{"formula": "CH3CHI adsorbed on Ru(0001) precovered with 1.9 (MeCp) per nm²", "case": "1.59 nm² cell", "xc": "rev-vdW-DF2", "remark": "an adsorbed state may be short-lived", "shortest bond from adsorbate H to surface Ru [Å]": 2.00, "shortest bond from adsorbate I to surface Ru [Å]": 2.77, "longest C-H bond length within the adsorbate [Å]": 1.21, "C-C bond length within the adsorbate [Å]": 1.44, "C-I bond length within the adsorbate [Å]": 2.17}